DFT results

| Crystal | Symmetry | Functional | Volume [Å³ per atom] |
|---|---|---|---|
| Zn2AgCu3Si2S8 | P1 | PBEsol | 18.2 |
| Sn3O4 | P2_1/c | rev-vdW-DF2 | 16.8 |
| WTi2Si2 | P4/mbm | PET-OMAD-S (machine-learned potential) | 14.4 |
| Y4SeS7 | P1 | HSE06 | 23.3 |
| Ta2Sr3O8 | R-3m | SevenNet-0 (machine-learned potential) | 16.3 |
| Ru2MoNb3 | Cmmm | PET-OMat-S (machine-learned potential) | 16.3 |
| Sc2ZrO | P63/mmc | PBEsol | 16.8 |
| HfSrO3 | P4/mbm | r2SCAN | 13.6 |